{"compound": "amorphous InGaZnO4 of low density (4.75 g/cm³)", "system": "H atom (neighbours Ga at 1.60 Å (which has 3 O), Zn at 2.03 Å (4 O); nearest O at 2.49 and 2.70 Å) at an O vacancy holding one H (charge +1; as H on metal; the missing O was bonded to 2 In, 1 Ga and 1 Zn; nearest metals Zn at 2.1 Å, Ga at 2.2 Å, In at 2.6 Å, In at 2.7 Å and Ga at 3.3 Å)", "method": "HSE06 on r2SCAN geometries", "remark": "such values missed their lab check, which had only other elements; a learned potential made the glass", "quadrupole coupling C_Q of ²H [MHz]": 0.075, "field-gradient asymmetry η": 0.14}